DFT results

According to r²SCAN, Be substituting for W in amorphous WN (mean value over the sites sampled) (remark: a learned potential made the glass) has a m_Be of 0.0 Bohr magnetons and a distance from Be to its nearest neighbor of 1.61 Å.
At the r²SCAN level, an extra Be atom in amorphous Ta2N (relaxed from the largest voids, mean over sites) (remark: a learned potential made the glass) shows a Be magnetic moment at the energy minimum of 0.0 Bohr magnetons and a minimum interatomic distance to Be at its resting site of 1.80 Å.